We ran r2SCAN+rVV10 on the reaction PCl3 → PCl2* + Cl* (opening one of the surface's Si-Si bonds) on Si(110) surface with each topmost Si atom capped by one hydrogen atom (1.25 nm² cell) (remark: this method missed its lab check on barriers) and found that its activation barrier (from the adsorbed state) is 2.26 eV and its transition-state energy (relative to the separated reactants) is 1.96 eV.
When the etch step (*N)2(*NH)SiF + H2O(g) → (*N)2SiF(OH)···*NH2 (H2O adding across the Si-N back bond (to *NH)) on (0001) surface of β-Si3N4 terminated by OH (6.0 nm⁻²) and NH (6.0 nm⁻²) (1.50 nm² cell) is calculated with HSE06-D3(BJ)//r2SCAN+rVV10 with a ωB97M-V cluster correction (remark: r2SCAN+rVV10 missed its lab check on barriers; the surface is metastable, as it has a lower form), the activation barrier (from the adsorbed state) is 1.98 eV, the transition-state energy (relative to the separated reactants) is 1.44 eV and the reverse barrier is 0.79 eV.
When the etch step (*O)SiF3 + COF2(g) → *OCOF + SiF4(g) (COF2 breaking the last Si-O back bond; once the site has reacted with 1 HF) on fluorine-terminated (0001) surface of α-quartz SiO2 (9.7 F atoms per nm²) (1.44 nm² cell) is calculated with RPBE//r2SCAN+rVV10 (remark: r2SCAN+rVV10 missed its lab check on barriers), the activation barrier (from the adsorbed state) is 3.65 eV, the transition-state energy (relative to the separated reactants) is 3.76 eV, the reverse barrier (from the adsorbed products) is 3.97 eV and the overall barrier (largest rise from any state to a later one, desorption included) is 3.76 eV.
We ran HSE06-D3(BJ)//r2SCAN+rVV10 on the etch step *Al + *OH + HBr(g) → *Al-Br + H2O(g) (HBr turning OH into H2O) on AlN(0001) face with θ_OH = 3/4 and θ_H2O = 1/4 on the topmost Al sites (1.00 nm² cell) (remark: not checked against measurements; a higher saddle may lie on the way; other bonds change too; the polar slab has an unscreened field; the saddle covers only a later part of the step; the saddle may be that of another motion; the surface is metastable, as it has a lower form) and found that its activation barrier (from the start of the path) is 0.34 eV, its transition-state energy (relative to the separated reactants) is -0.58 eV and its overall barrier (largest rise from any state to a later one, desorption included) is 0.45 eV.
When the reaction H* + H* → H2(g) (recombinative desorption) at the two atoms of one dimer (Ge-H and Ge-H) on H/Ge(001)-(2×1) with ε∥ = +1.5% (2.64 nm² cell) is calculated with HSE06-D3(BJ)//r2SCAN+rVV10 (remark: r2SCAN+rVV10 missed its lab check on barriers), the activation barrier is 2.15 eV and the reverse barrier (from the adsorbed products) is 0.83 eV.
We ran RPBE//r2SCAN+rVV10 on the reaction OctPO3H2 → C8H18O3P* + H* (by C-H scission; OctPO3H2 = octylphosphonic acid) on bare Cu(111) slab (1.48 nm² cell) (remark: r2SCAN+rVV10 missed its lab check on barriers; crowded by its periodic images) and found that its activation barrier (from the adsorbed state) is 2.03 eV and its transition-state energy (relative to the separated reactants) is 2.56 eV.
We ran r2SCAN+rVV10 on the reaction SiH2Cl2(g) → SiH2Cl* + Cl* (dissociative adsorption; the two halves go to facing atoms of two dimer rows) at whichever two nearby dimer atoms give the lowest path (bare Ge and bare Ge) on clean Ge-terminated Si(001)-(2×1) (2.36 nm² cell) (remark: this method missed its lab check on barriers; no saddle was found; the barrier from the intact adsorbed state is unknown) and found that its activation barrier (from the start of the path) is 0.00 eV.
We ran optB88-vdW//r2SCAN+rVV10 on the reaction Hf(MeCp)2Me(OMe) → C14H19HfO* + H* (by C-H scission; Hf(MeCp)2Me(OMe) = methoxo(methyl)bis(methylcyclopentadienyl)hafnium) at a full inhibitor layer of acetic acid (bound by AcOH → C2H3O2* + ½ H2; 7.4 per nm²) on bare W(110) slab (1.48 nm² cell) (remark: not checked against measurements; from a constrained structure, not a true saddle; its electronic state is in doubt; the inhibitors move aside, over an unknown barrier) and found that its activation barrier (from the adsorbed state) is 5.05 eV.
We ran rev-vdW-DF2//r2SCAN+rVV10 on the reaction Mo(cht)(CO)2* + H2 → MoH(CO)2(cht·H)* on amorphous Al2O3 with 7.2 OH per nm², carrying the product of Mo(cht)(CO)3 → Mo(cht)(CO)2* + CO (1.11 nm² cell) (remark: not checked against measurements; a higher saddle may lie on the way; one patch of a glass that a learned potential made; the slab has a lower form) and found that its activation barrier (from the adsorbed state) is 1.21 eV and its transition-state energy (relative to the separated reactants) is 1.08 eV.
When the reaction GeH4(g) → GeH3* + H* (dissociative adsorption; GeH3 goes to the C atom and H to the Si atom) at an atom of a step's edge and a top atom bonded to it (bare C and bare Si) on otherwise H-terminated 4H-SiC(0001) with bilayer steps (2.62 nm² cell) is calculated with ωB97M-V//r2SCAN+rVV10 (remark: r2SCAN+rVV10 missed its lab check on barriers), the activation barrier (from the adsorbed state) is 0.31 eV, the transition-state energy (relative to the separated reactants) is -0.19 eV and the reverse barrier is 2.43 eV.
We ran ωB97M-V//r2SCAN+rVV10 on the reaction SiMe2(nBu)(NMe2) → SiMe2(nBu)* + NMe2* (SiMe2(nBu)(NMe2) = butyl(dimethylamino)dimethylsilane) on amorphous HfO2 with 6.7×10¹⁴ OH/cm² (1.19 nm² cell) (remark: r2SCAN+rVV10 missed its lab check on barriers; a lower path may exist; crowded by its periodic images; one patch of a glass that a learned potential made) and found that its activation barrier (from the adsorbed state) is 1.80 eV.
We ran optB88-vdW//r2SCAN+rVV10 on the reaction N-H* + MoO2Cl2 → N-MoOCl2(OH)* on TiN(111), with a full layer of NH in the places of the next N (0.93 nm² cell) (remark: r2SCAN+rVV10 missed its lab check on barriers; crowded by its periodic images; the adsorbed molecule is an ion) and found that its activation barrier (from the adsorbed state) is 0.82 eV.